First-principles data

clean Co(0001) surface, reaction Ru(EtCp)2 → C14H17Ru* + H* (by C-H scission; Ru(EtCp)2 = bis(ethylcyclopentadienyl)ruthenium) at a full inhibitor layer of butanal (bound by butanal → C4H7O* + ½ H2; 6.1 per nm²), less one molecule per cell,, surface cell area 1.47 nm² | r²SCAN+rVV10 (remark: the reference layer relaxed to a lower form) | atoms-in-molecules (AIM) charge of the reacting Co atom at the transition state: 0.17 e | atoms-in-molecules (AIM) charge of the reacting C atom at the transition state: -0.17 e | atoms-in-molecules (AIM) charge of the reacting H atom at the transition state: -0.18 e